First-principles data

According to PBEsol+DMFT, CaLaFe4Pb4 (P4/mmm) has a largest long-lived d-shell local moment in the paramagnetic state of 2.463 Bohr magnetons and an instantaneous d-shell moment (maximum over sites) of 2.679 Bohr magnetons.